DFT results

compound & symmetry & system & functional & remark & orbital MR (B ⊥ I, Bλ = 100 T nm, three-axis average) [%] & orbital MR (B ⊥ I, Bλ = 1000 T nm, three-axis average) [%] & three-axis-averaged longitudinal orbital magnetoresistance at Bλ = 100 T·nm [%] & three-axis-averaged longitudinal orbital magnetoresistance at Bλ = 1000 T·nm [%] \\
\hline
La5Pb3As & P63/mcm & r2SCAN structure & HSE06 + Boltzmann transport with a constant mean free path & not checked against measurements; its Fermi surface is small, so slight doping could change this greatly; this method found a gap on its coarse mesh, which may be false & 10 & 320 & 2.8 & 19 \\
CaGe$_{2}$Li & Pnma & structure optimized with r2SCAN, axes chosen so that c > a > b & r2SCAN+SOC + Boltzmann transport with a constant mean free path & not checked against measurements & 1.6 & 40 & 0.18 & 4.3 \\
LiPt$_{2}$ & Fd$\bar{3}$m & r2SCAN lattice parameters and atomic positions & PBEsol + Boltzmann transport with a constant mean free path & not checked against measurements & 1.4 & 37 & 0.65 & 14 \\
Lu$_{5}$Sn$_{3}$ & P6$_{3}$/mcm & r2SCAN lattice parameters and atomic positions & r2SCAN+SOC + Boltzmann transport with a constant mean free path & not checked against measurements & 3.0 & 63 & 1.3 & 21 \\
alpha-GeTa$_{3}$ & - & r2SCAN lattice parameters and atomic positions & HSE06 + Boltzmann transport with a constant mean free path & not checked against measurements & 4.5 & 120 & 1.4 & 23 \\
L21 AlNi$_{2}$V & - & r2SCAN lattice parameters and atomic positions & HSE06 + Boltzmann transport with a constant mean free path & not checked against measurements; the lattice has imaginary phonons at 295 K in one or more functionals & 0.58 & 33 & 0.24 & 4.5 \\
MnP-type ZrTe & Pnma & r2SCAN structure, axes b < c < a & LAK + Boltzmann transport with a constant mean free path & not checked against measurements & 2.1 & 88 & 1.0 & 25 \\
CuSb$_{3}$Ti$_{5}$ & P6$_{3}$/mcm & r2SCAN lattice parameters and atomic positions & PBEsol + Boltzmann transport with a constant mean free path & not checked against measurements & 2.9 & 59 & 1.3 & 22 \\